Compound  Case  Theory  Remark  E(heaped or upright) − E(flat-lying) [eV]
Au_6/SiO<sub>2</sub>(101) (α-cristobalite, 2.4 OSiMe3 nm⁻², 2.4 OH nm⁻²)  unreacted with the surface  r²SCAN+rVV10  this method missed its lab check; may include a change of the surface itself; an atom lies within the surface; the flat form may be barely stable, or a saddle; the flat form isn't level  -0.40